Simulation summary

antiperovskite Mn3SnN in Pm-3m; DFT (r2SCAN); interband ε2 at 0.5 eV 70; interband ε2 at 0.75 eV 48; interband ε2 at 1 eV 39; interband ε2 at 1.25 eV 27; interband ε2 at 1.5 eV 23; interband ε2 at 2 eV 18
K2SnF6·H2O in #70; DFT (r2SCAN); average volume per atom 15.0 Å3/atom
Ag3Mg2Zn in #65; DFT (r2SCAN); reflectance (λ = 450 nm) 74 %; reflectance (λ = 550 nm) 58 %; reflectance (λ = 633 nm) 63 %; reflectance (λ = 650 nm) 69 %
CsCuTeBr6 in C2; r2SCAN+rVV10; theoretical energy band gap 1.28 eV
Al3CaGaIr in #51; DFT (r2SCAN); Ca 3d contribution to N(EF) in states per eV per Ca atom 0.20; Ir 5d contribution to N(EF) in states per eV per Ir atom 0.22; Ga 4s contribution to N(EF) in states per eV per Ga atom 0.017; Ga 4p contribution to N(EF) in states per eV per Ga atom 0.27; Al 3p contribution to N(EF) in states per eV per Al atom 0.22
PtRh3W in #2; DFT (r2SCAN); main component Vzz of the EFG tensor at W 7.66 ×10²¹ V/m²; electric field gradient asymmetry η at the tungsten nucleus 0.28
BrCl5Cs2Hf in #107; r2SCAN+rVV10; electron effective mass mn* (density of states) 6.6 mₑ; effective density of states in the conduction band at 300 K 4.3e+20 per cm³; E_CB2 − E_CB1 0.00 eV; hole effective mass mp* 1.9 mₑ; hole DOS effective mass 3.5 mₑ; hole effective density of states (Nv) at 300 K 1.6e+20 per cm³
Fe3Mn2V4 in #164; DFT (r2SCAN); average QTAIM atomic volume of V 11.1 Å³; average QTAIM atomic volume of Mn 14.2 Å³; average QTAIM atomic volume of Fe 14.3 Å³
Br2Fr3I in #164; r2SCAN+rVV10; electron effective mass mn* (density of states) 0.33 mₑ; effective density of states in the conduction band at 300 K 4.8e+18 per cm³; E_CB2 − E_CB1 1.38 eV; hole effective mass mp* 10 mₑ; hole DOS effective mass 13 mₑ; hole effective density of states (Nv) at 300 K 1.1e+21 per cm³
Ir2TaZn in #47; DFT (r2SCAN); average volume per atom 14.8 Å3/atom
Y2NiRh2Si3 in Amm2; DFT (r2SCAN); DOS at the Fermi level 0.40 per eV per atom
CuLaP2Rh in #119; DFT (r2SCAN); interband ε2 at 0.5 eV 5.6; interband ε2 at 0.75 eV 27; interband ε2 at 1 eV 38; interband ε2 at 1.25 eV 25; interband ε2 at 1.5 eV 26; interband ε2 at 2 eV 16
γ-trititanium pentoxide; hybrid DFT (HSE06); largest magnitude of the magnetisation integrated over one Ti-centred atomic sphere 0.62 μ_B
CdS4SiTl2 in #121; r2SCAN with spin–orbit coupling; spin-splitting energy ΔE (VB) 0.00 meV; spin splitting of the conduction band 5 meV; SOC-induced spin-splitting parameter α (conduction band) 0.16 eV Å
Cu4Ge2Si2Y3 in #71; DFT (r2SCAN); main component Vzz of the EFG tensor at Cu -1.82 ×10²¹ V/m²; electric field gradient asymmetry η at the copper nucleus 0.53; absolute value of the nuclear quadrupole coupling constant of copper 9.69 MHz; highest-frequency Cu NQR line 5.07 MHz; main component Vzz of the EFG tensor at Ge 7.68 ×10²¹ V/m²; electric field gradient asymmetry η at the germanium nucleus 0.89
AgBaCeS3 in #63; hybrid DFT (HSE06); theoretical direct gap Eg^dir 2.81 eV